DFT results

| formula | system | functional | remark | result |
|---|---|---|---|---|
| SiClOCH(CH2N(CH3)2)(CH3) adsorbed on Si-terminated NiSi2(111) | - | rev-vdW-DF2 | - | net Bader charge on the adsorbate -0.46 e; work function change on adsorption (one adsorbate per 1.15 nm²) -1.12 eV; highest harmonic wavenumber of the adsorbate 3045 cm-1 |
| HF adsorption complex on clean Mo(110) | adsorbed without dissociation, 0.89/nm² | r2SCAN+rVV10 | at best metastable, as a reacted form is lower in r2SCAN+rVV10 | net Bader charge on the adsorbate -0.11 e; work function change on adsorption -0.02 eV |